Calculated properties

LaAsS (space group Pnma) by HSE06 + SOC -> Seebeck coefficient S (undoped, DOS scattering, 300 K) -31 μV K⁻¹, Seebeck coefficient S (undoped, DOS scattering, 600 K) -26 μV K⁻¹, Seebeck coefficient S (undoped, DOS scattering, 900 K) -13 μV K⁻¹
Y3Os (space group Pnma) by r2SCAN -> electric field gradient Vzz at Os 15.7 ×10²¹ V/m², EFG asymmetry (Os) 0.15, Os quadrupolar coupling magnitude 327 MHz, highest nuclear quadrupole resonance frequency of osmium 164 MHz
MoCoP (space group Pnma) by r2SCAN -> mean spins by Hirshfeld partitioning (Co) 0.39 μB
beta-diboron trioxide (space group Cmc2_1) by r2SCAN -> B a-axis RMS displacement at 298 K 0.055 Å, rms displacement of B along the b axis at 298 K 0.057 Å, u_rms of B along c at 298 K 0.054 Å, O a-axis RMS displacement at 298 K 0.058 Å, rms displacement of O along the b axis at 298 K 0.059 Å, u_rms of O along c at 298 K 0.058 Å
Cs2LiCuCl6 (space group I4/mmm) by r²SCAN+rVV10 shifted to the HSE06 gap -> real part of the complex refractive index at 589 nm 0.88
NaAuThTe3 (space group Cmcm), 197Au Mössbauer parameters by r²SCAN+rVV10 -> quadrupole splitting (QS) at the Au site -0.51 mm/s, electric field gradient Vzz at Au -4.64 ×10²¹ V/m², EFG asymmetry (Au) 0.45
V3PtC (space group R-3m) by r2SCAN -> unscreened plasma energy of the conduction electrons 2.27 eV, lowest principal unscreened plasma frequency 2.21 eV, lowest-energy plasmon 11.07 eV, absorptance averaged over the solar spectrum in the opaque limit 42 %, T_lum (film thickness 10 nm) 20 %, average interband contribution to Im(ε) in the 800–2500 nm range 46
Cr2Al (space group I4/mmm) by r²SCAN + SOC -> MCA constant 0.11 MJ/m³, magnetocrystalline anisotropy (MCA) 0.013 meV per magnetic atom
Ca5Al2Sn (space group I4/mcm) by r2SCAN -> electronic density of states at the Fermi level N(EF) 0.34 per eV per atom, bare Sommerfeld coefficient 6.40 mJ/(mol K²)
Sr2MnTaO6 (space group C2/m) by r²SCAN + SOC -> m_orb(Mn) for M ∥ [0.86 −0.04 1] -0.030 Bohr magnetons, m_orb(Mn) for M ∥ [0.10 1 −0.90] -0.005 Bohr magnetons
CrMn2GeN (space group P-4m2) by r²SCAN + SOC -> mL(Cr) with spins along the c direction -0.005 Bohr magnetons, mL(Mn) with spins along the c direction 0.004 Bohr magnetons, orbital moment per Mn atom (M ∥ a) 0.012 Bohr magnetons
Ti4Mn3Co (space group P4/mmm) by r2SCAN -> avg. spin mag. moment per Co (own + induced) 0.98 Bohr magnetons
film of tetragonal CuAl2 (101) on orthorhombic SnS (100) by r²SCAN+rVV10 with HSE06 band edges (remark: this method failed a lab check: a barrier's change between two metals on one substrate) -> φBn 0.36 eV
SrMgIrO6 (space group P312), 193Ir Mössbauer spectrum by r2SCAN -> quadrupole splitting (QS) at the Ir site -1.00 mm/s, electric field gradient Vzz at Ir -6.49 ×10²¹ V/m², EFG asymmetry (Ir) 0.00
YAuSi2 (space group P2_1/m) by r2SCAN -> electric field gradient Vzz at Au -16.8 ×10²¹ V/m², EFG asymmetry (Au) 0.82, Au quadrupolar coupling magnitude 222 MHz, highest nuclear quadrupole resonance frequency of gold 123 MHz
LaIrAuGa2 (space group P4/nmm) by r2SCAN -> electric field gradient Vzz at Ir -7.34 ×10²¹ V/m², EFG asymmetry (Ir) 0.00
K2Hg2HfI6 (space group C2/m) by r²SCAN+rVV10 -> electric field gradient Vzz at Hg 3.87 ×10²¹ V/m², EFG asymmetry (Hg) 0.68
CsAuH4 (space group C2/c), 197Au Mössbauer parameters by r2SCAN -> quadrupole splitting (QS) at the Au site 10.39 mm/s, electric field gradient Vzz at Au 97.9 ×10²¹ V/m², EFG asymmetry (Au) 0.01
Cs2Rh2NpS6 (space group C2/m) by r²SCAN+rVV10 -> calculated E_gap 0.94 eV
SrBi2SnS6 (space group R3) by r²SCAN+rVV10 -> u_rms of S along c at 298 K 0.129 Å, square root of the mean-square displacement (MSD) of S along an axis normal to c at 298 K 0.124 Å
Na3RuCl7 (space group Cm) by r²SCAN+rVV10 -> average Bader volume of Na 9.7 Å^3, average Bader volume of Ru 12.5 Å^3, average Bader volume of Cl 32.4 Å^3
P2H4I3 (space group C2/c) by r²SCAN+rVV10 -> T_lum (film thickness 10 nm) 77 %
C11H9AuCl3N (space group P-1) by r²SCAN+rVV10 -> Au quadrupolar coupling magnitude 111 MHz, highest nuclear quadrupole resonance frequency of gold 58.3 MHz
CoRh5Ir2 (space group I4/mmm) by r2SCAN -> Ir quadrupolar coupling magnitude 6.17 MHz, highest nuclear quadrupole resonance frequency of iridium 3.18 MHz